Ag₃Pt(311) surface (space group Pm3̄m), d_slab = 7.3 Å by DFT (r2SCAN) → specific surface energy 1.32 J/m^2
Y₂CaTe₃(112̄0) surface (space group P3̄m1), d_slab = 10.9 Å by vdW-DF2 (remark: doubtful: it includes the strain energy of another functional's geometry) → specific surface energy 0.65 J/m^2
Co7Ga3 (space group C2/m), (110) surface, 7.6 Å film by DFT (PBEsol) → specific surface energy 2.39 J/m^2
PbYbLi(112̄0) surface (space group P6̄m2), d_slab = 7.3 Å by DFT (r2SCAN) → specific surface energy 0.88 J/m^2
Sr4Zn (space group I4/m), (101) surface, 3.7 Å film by BEEF-vdW (remark: doubtful: it includes the strain energy of another functional's geometry) → specific surface energy 0.46 J/m^2
Ni2AuIn (space group P6mm), (10-10) surface, 14.6 Å film by hybrid DFT (HSE06) (remark: doubtful: it includes the strain energy of another functional's geometry) → specific surface energy 1.10 J/m^2
La5Ag4Cu (space group P4/mmm), (110) surface, 10.4 Å film by PET-MAD-S 1.6 (machine-learned potential) → specific surface energy 0.77 J/m^2
RaAg2SnSe4 (space group I222), (100) surface, 10.5 Å film by DFT (PBEsol) (remark: doubtful: the cells may differ in a second way, such as a distortion that only some of them made, so their differences needn't come from the stated change) → specific surface energy 0.33 J/m^2
Nb₂ScB₆(101̄0) surface (space group P6/mmm), d_slab = 9.3 Å by r²SCAN+D3(BJ) → specific surface energy 4.15 J/m^2
CaSr₂BaSb₂O(100) surface (space group I4mm), d_slab = 12.3 Å by mBEEF (remark: doubtful: it includes the strain energy of another functional's geometry) → specific surface energy 0.69 J/m^2
WSiC2 (space group R3m), (11-20) surface, 9.3 Å film by DFT (LDA) (remark: doubtful: it includes the strain energy of another functional's geometry) → specific surface energy 2.31 J/m^2
InNa₅S₄(100) surface (space group P2₁/m), d_slab = 13.4 Å by DFT (r2SCAN) → specific surface energy 0.44 J/m^2
HgSr₂AsSb(010) surface (space group Cmc2₁), d_slab = 16.7 Å by DFT (PBEsol) → specific surface energy 0.69 J/m^2
InPt₂Np₂(100) surface (space group P4/mbm), d_slab = 7.6 Å by vdW-DF2 (remark: not the ground state; doubtful: it includes the strain energy of another functional's geometry) → specific surface energy 1.00 J/m^2
Nb₂Ti₅(001) surface (space group C2/c), d_slab = 10.7 Å by DFT (r2SCAN) (remark: doubtful: the cells may differ in a second way, such as a distortion that only some of them made, so their differences needn't come from the stated change) → specific surface energy 2.19 J/m^2
GaInTe₃(001) surface (space group P2₁/c), d_slab = 11.0 Å by DFT (PBEsol) → specific surface energy 0.31 J/m^2